Compound & Symmetry & System & Theory & Remark & Substitution energy [eV] \\
\hline
D0c Pt$_3$Al & - & Ru atom occupying an Al lattice site ($\mathrm{Ru_{Al}}$), substituted fraction x = 1/8 & r²SCAN+D3(BJ)-ATM & - & 3.72 \\
Zr2TiC & P-6m2 & N substituting for C, 1 in 8 & r2SCAN & - & -1.91 \\
SbAsTe$_3$ & Pnma, orthorhombic & I atom occupying a Te lattice site ($\mathrm{I_{Te}}$) (next to 1 As and 2 Sb), substituted fraction x = 1/24 & r²SCAN+D4 & doubtful: it includes the strain energy of another functional's geometry & 0.01 \\
Ga2AlBP4 & P3m1 & Si substituting for P (next to 1 Al and 3 Ga), 1 in 16 & r²SCAN+rVV10 & - & 2.04 \\
Sr$_2$Ag$_3$Zn & Fmmm, orthorhombic & Ba atom occupying a Sr lattice site ($\mathrm{Ba_{Sr}}$) (next to 8 Ag and 4 Zn), substituted fraction x = 1/12 & HSE06 & - & 0.03 \\
MgSc$_3$Ru$_2$ & P4/mmm, tetragonal & Ir atom occupying a Ru lattice site ($\mathrm{Ir_{Ru}}$), substituted fraction x = 1/8 & HSE06 & doubtful: it includes the strain energy of another functional's geometry & -1.09 \\
TiW7 & P-4m2 & Zr substituting for Ti, 1 in 4 & PET-OMat-S (machine-learned potential) & - & 0.66 \\
magnesium orthosilicate & P$\bar{3}$m1, trigonal & Nb atom occupying a Si lattice site ($\mathrm{Nb_{Si}}$), substituted fraction x = 1/6 & PET-OMat-S (machine-learned potential) & - & 2.77 \\
MgRu2Ge2 & I4/mmm & Ag substituting for Ru, 1 in 10 & r²SCAN+rVV10 & doubtful: it includes the strain energy of another functional's geometry & 1.04 \\
Cd$_2$HgS$_2$Se & Imm2, orthorhombic & As atom occupying a Se lattice site ($\mathrm{As_{Se}}$), substituted fraction x = 1/5 & PBEsol & - & 1.74 \\
Y6ZnGeN8 & P-42m & Si substituting for Ge, 1 in 4 & r²SCAN+D3(BJ) & doubtful: it includes the strain energy of another functional's geometry & -1.99 \\
Hf$_6$CoP$_2$ & P31m, trigonal & Nb atom occupying a Hf lattice site ($\mathrm{Nb_{Hf}}$) (14-fold site), substituted fraction x = 1/18 & LDA & doubtful: it includes the strain energy of another functional's geometry & 0.16 \\
AgAl & R$\bar{3}$m, rhombohedral & Ga atom occupying an Al lattice site ($\mathrm{Ga_{Al}}$) (next to 3 Ag and 9 Al), substituted fraction x = 1/16 & r2SCAN & - & 0.15 \\
chalcopyrite CdGeP2 & I-42d & Sn substituting for Ge, 1 in 8 & PBEsol & - & 0.12 \\
Fe$_5$Co & P4/mmm, tetragonal & Cu atom occupying a Co lattice site ($\mathrm{Cu_{Co}}$), substituted fraction x = 1/4 & PBEsol & - & 0.87 \\
Ag$_2$GeSiTe$_4$ & Fmm2, orthorhombic & In atom occupying a Ge lattice site ($\mathrm{In_{Ge}}$), substituted fraction x = 1/4 & PBEsol+D3 & doubtful: it includes the strain energy of another functional's geometry & -0.51 \\